Simulation summary

| formula | symmetry | system | method | net spin on the atom (in its Voronoi cell) [electrons] |
|---|---|---|---|---|
| diamond cubic Si | Fd-3m | Zn on Si's site next to interstitial O, charge -1, spin 1/2, about Cs symmetry, nucleus: Si with 4 Si at 2.36 to 2.37 Å, 5.56 Å from the atom with the most spin | DD-PBE0 on HSE06 geometries | 0.057 |